a 5-atom Bi cluster on W(110), with half a layer of O in threefold hollows (2×1), unreacted with the surface / r2SCAN+rVV10 (remark: this method missed its lab check; the flat form isn't level) / energy of the heaped or upright form less the flat-lying form 0.08 eV
Mg_2 supported on CH3-passivated Si(111), every top-layer Si atom capped by a single CH3, adsorption only, no surface reaction / DFT-PBEsol (remark: the same calculation in r2SCAN+rVV10 missed its lab check) / energy of the heaped or upright form less the flat-lying form 0.06 eV
supported In_5 cluster on bare c-TaN(100) with a distorted substrate, adsorption only, no surface reaction / r2SCAN+rVV10 (remark: this method missed its lab check; the slab's magnetism may be an artefact; a soft, vacancy-free slab, unlike the real crystal) / energy of the heaped or upright form less the flat-lying form 0.38 eV